First-principles data

[DFT-PBEsol] LiNi5 (space group P-62m): average volume per atom = 10 Å³/atom